Computed values

[r²SCAN] Al2Au2Na (I4/mmm): average volume per atom = 20.7 A^3/atom
[r2SCAN+rVV10] FLiO3S (R-3): heat of formation = -1.94 eV atom⁻¹
[HSEsol] H3InRb2 (P-3m1): computed direct band gap = 1.84 eV, ρ_calc = 3.39 g/cc, energy above the lowest-energy combination of other phases = 40 meV/atom
[GGA-PBE] PRb3 (P63/mmc): computed energy band gap = 0.00 eV